Compound	Space group	Case	Functional	Remark	Result
Ti12AgIn3	P4/mmm	Pb substituting for In (site 2 of 2), 1 in 6	r²SCAN+SOC	-	average DOS within approximately ±0.4 eV of the Fermi level 1.262 states/eV per atom
ZrPt2Si2(100) slab	#129	5.8 Å film	hybrid DFT (HSE06)	-	average DOS within approximately ±0.2 eV of the Fermi level 0.398 states/eV per atom
gadolinium digermanate	#12	fluorine incorporated on the oxygen sublattice (site 3 of 3), 1 in 21	SevenNet-l3i5 (machine-learned potential)	-	substitutional energy 0.1 eV
SrSn5Te6(010) slab	#12	13.5 Å film	HISS	doubtful: it includes the strain energy of another functional's geometry	surface formation energy 0.2 J/m^2
BaSr3Ge2As4	#4	-	PET-OMAD-S (machine-learned potential)	-	E_form -0.9 eV atom⁻¹
BaCu	#166	neutral oxygen interstitial defect, 28-atom cell, Ba-rich	PBEsol+D3(BJ)	doubtful: it includes the strain energy of another functional's geometry	formation enthalpy -4.5 eV
PtTeSe4	#2	2D sheet, 1 layer	rVV10	-	VBM depth below vacuum 5.3 eV
InGaSe3	#36	2D sheet, 2 layers	HSE06+D3(BJ)	-	VBM depth below vacuum 6.7 eV
trilead tetraoxide	#55	sodium incorporated on the lead sublattice (site 1 of 2), 1 in 12	r²SCAN+rVV10	-	substitutional energy 2.7 eV
Ta2TiO6	C2/m	N substituting for O (site 4 of 5), 8.33% N	hybrid DFT (HSE06)	-	total magnetic moment per cell 2.994 μB; largest atomic spin magnetic moment 0.810 μB
CaAgGe2	-	film with its surfaces parallel to the (010) planes, about 8 Å thick (on the ordered crystal's own axes), with Au for the outermost Ag	HISS	-	average DOS within approximately ±0.2 eV of the Fermi level 0.387 states/eV per atom
A15 triniobium aluminide	-	lutetium incorporated on the niobium sublattice, 16.7% Lu	vdW-DF-C09	-	average DOS within approximately ±0.4 eV of the Fermi level 1.178 states/eV per atom
Ti2TaGe	#123	lead incorporated on the germanium sublattice, 1 in 8	DFT (r2SCAN)	-	substitutional energy 1.5 eV
La6GaSn2(10-10) slab	#189	7.1 Å film	DFT (PBEsol)	-	surface formation energy 1.0 J/m^2
In5N2P3	#8	neutral phosphorus self-interstitial, 30-atom cell, from the pure elements	hybrid DFT (HSE06)	doubtful: it includes the strain energy of another functional's geometry	formation enthalpy 2.7 eV
WCrMn4	#216	nickel incorporated on the chromium sublattice, 1 in 4	DFT (PBEsol)	-	lattice parameter a 6.499 angstrom; avg. dopant–NN distance (16 neighbors) 2.712 angstrom; change in cell volume per atom -0.269 %